DFT results

- C13H14CdCl2N2 (P2/c): r2SCAN+rVV10 shear modulus μ 8.0 GPa, E-modulus 21.0 GPa, transverse contraction ratio 0.32, mass density 1.98 g cm⁻³, incompressibility K 16.7 GPa, universal anisotropy index (5G_V/GR + KV/KR − 6) 1.0